[rev-vdW-DF2] the reaction CHCHCCHCH* → CHCHC* + C2H2* on Mo(110) (remark: this method missed its lab check): activation energy (E_a) relative to the adsorbed reactant state = 0.59 eV
[optB88-vdW//rev-vdW-DF2] bond scission in SiI2CH3* yielding SiICH3* + I* on Si-terminated TiSi(210) (axes chosen so that b < c < a) (remark: the same calculation in rev-vdW-DF2 missed its lab check; the top lies below the separated reactants or products): activation energy (E_a) relative to the adsorbed reactant state = 0.05 eV
[optB88-vdW//rev-vdW-DF2] Br transfer from adsorbed Al(N(CH3)2)3Br to the Al-terminated Al3Ta(110) surface to leave adsorbed Al(N(CH3)2)3 (remark: the same calculation in rev-vdW-DF2 missed its lab check): activation energy (E_a) relative to the adsorbed reactant state = 0.67 eV
[rev-vdW-DF2] reaction H2* → 2 H* on Ru(0001) precovered with 1.3 chd per nm², 1.59 nm² cell, chd: 1,3-cyclohexadiene (remark: this method missed its lab check on clean surfaces' barriers; the search may have missed a lower arrangement of the layer): activation energy (E_a) relative to the adsorbed reactant state = 0.07 eV, activation energy of the reverse reaction from the separately adsorbed products = 0.80 eV, transition-state energy referenced to the vapor-phase reactant = -0.40 eV
[r2SCAN+rVV10//rev-vdW-DF2] the reaction Ta((CH3)3CN)(N(CH3)2)3(NH3)* → Ta((CH3)3CN)(N(CH3)2)3(NH2)* + H* on N-terminated ε-TaN(10-11) (remark: the same calculation in rev-vdW-DF2 missed its lab check; further bonds break past the saddle): activation energy (E_a) relative to the adsorbed reactant state = 0.40 eV
[rev-vdW-DF2] PF* → F* + P* on hexagonal MoSi2(10-11) (Si-terminated) (remark: this method missed its lab check): activation energy (E_a) relative to the adsorbed reactant state = 0.43 eV
[rev-vdW-DF2] reaction SiH4* → SiH3* + H* on Ni/Si-terminated NiSi(111) precovered with 1.3 (Cp) per nm², 1.54 nm² surface supercell (remark: this method missed its lab check on clean surfaces' barriers; an adsorbed state may be short-lived; the barrier may be too low, as DFT didn't follow the whole path): activation energy (E_a) relative to the adsorbed reactant state = 0.09 eV
[optB88-vdW//rev-vdW-DF2] H-elimination step cyclo[CH(O)CHCH2CH2CHCH]* → cyclo[CH(O)CHCH2CHCHCH]* + H* on an Ir(111) slab (remark: the same calculation in rev-vdW-DF2 missed its lab check): activation energy (E_a) relative to the adsorbed reactant state = 0.34 eV
[RPBE//rev-vdW-DF2] cleavage of oxygen from surface-bound WOCl2, with WCl2 and O both staying adsorbed, on tetragonal WSi2(112) terminated by silicon: activation energy (E_a) relative to the adsorbed reactant state = 0.61 eV
[RPBE//rev-vdW-DF2] CH2N(C)CH2* → CH2NC* + CH2* on Ni-terminated δ-Ni2Si(100) (lattice parameters b < a < c): activation energy (E_a) relative to the adsorbed reactant state = 0.98 eV
[RPBE//rev-vdW-DF2] the reaction Al(dmap)Cl2* → AlCl2* + dmap* on Al/Ni-terminated NiAl(110), dmap: 1-dimethylamino-2-propoxide (remark: an adsorbate has partly split; DFT didn't follow the whole path): activation energy (E_a) relative to the adsorbed reactant state = 1.16 eV
[RPBE//rev-vdW-DF2] the reaction CH3NH2* → CH3* + NH2* on Al-terminated θ-CuAl2(001): activation energy (E_a) relative to the adsorbed reactant state = 2.00 eV, transition-state energy referenced to the vapor-phase reactant = 1.37 eV
[rev-vdW-DF2] the reaction SiN(CH3)2* → N(CH3)2* + Si* on Si-terminated CoSi2(111) (remark: this method missed its lab check; the saddle has no imaginary mode on a rigid slab): activation energy (E_a) relative to the adsorbed reactant state = 0.44 eV
[optB88-vdW//rev-vdW-DF2] loss of one Cl atom from adsorbed RhCl(CO) to the Rh(211) surface, leaving Rh(CO)* and Cl* (remark: the same calculation in rev-vdW-DF2 missed its lab check): activation energy (E_a) relative to the adsorbed reactant state = 0.15 eV
[RPBE//rev-vdW-DF2] reaction chain-C6* → CCCCC* + C* on Si-terminated PtSi(011) (axes b < a < c), chain-C6: a chain of bare carbon atoms: activation energy (E_a) relative to the adsorbed reactant state = 2.81 eV
[RPBE//rev-vdW-DF2] elementary step CHCCHC* → 2CHC* on the Cu(111) surface: activation energy (E_a) relative to the adsorbed reactant state = 1.02 eV
[RPBE//rev-vdW-DF2] fragmentation of adsorbed CHNH2 into NH2 and CH adspecies on Si-terminated TiSi2(111), Strukturbericht C54: activation energy (E_a) relative to the adsorbed reactant state = 1.13 eV
[RPBE//rev-vdW-DF2] SiClOC(CH3)(CHC(CH3)(O))_ad → acac_ad + SiCl_ad on RhSi(011) (MnP prototype, Si termination, b < a < c), acac: acetylacetonate: activation energy (E_a) relative to the adsorbed reactant state = 1.10 eV
[r2SCAN+rVV10//rev-vdW-DF2] CH3NH* fragmentation step giving CH3* + NH* on a HfN(100) slab with an Hf/N mixed termination (remark: the same calculation in rev-vdW-DF2 missed its lab check; the program warned about an electronic state): activation energy (E_a) relative to the adsorbed reactant state = 2.14 eV
[RPBE//rev-vdW-DF2] dissociation step *CNH2 → *NH2 + *C on the Al-terminated (100) facet of RuAl: activation energy (E_a) relative to the adsorbed reactant state = 0.62 eV
[r2SCAN+rVV10//rev-vdW-DF2] loss of one H atom from adsorbed Ti(NH2)F4 to the N/Ti-terminated TiN(100) surface, leaving Ti(NH)F4* and H* (remark: the same calculation in rev-vdW-DF2 missed its lab check): activation energy (E_a) relative to the adsorbed reactant state = 1.32 eV
[r2SCAN+rVV10//rev-vdW-DF2] CCHCC* fragmentation step giving CHC* + C2* on an IrAl(110) slab with an Al/Ir mixed termination (remark: the same calculation in rev-vdW-DF2 missed its lab check): activation energy (E_a) relative to the adsorbed reactant state = 1.10 eV
[rev-vdW-DF2] CoSi(100) surface reaction SiCl3N(C(CH3)(NCH(CH3)2))(CH(CH3)2) → iPr-amd + SiCl3 (Co/Si termination, all species adsorbed), iPr-amd: N,N'-diisopropylacetamidinate (remark: this method missed its lab check; a lower, chelated state may have been missed; only an estimate, as no saddle converged; further bonds break past the saddle): activation energy (E_a) relative to the adsorbed reactant state = 0.66 eV